Simulation summary

| Compound | System | Functional | Remark | Local spin population from Voronoi analysis [electrons] |
|---|---|---|---|---|
| ferroelectric orthorhombic HfO2 | Zr_{Hf}–La_{Hf} pair, charge 0, spin 1/2, about C1 symmetry, nucleus: Hf with 7 O at 2.03 to 2.26 Å, 4.01 Å from the atom with the most spin | PBEsol on HSE06 geometries | a lower, rearranged state exists; the electron may be partly the host's own | 0.008 |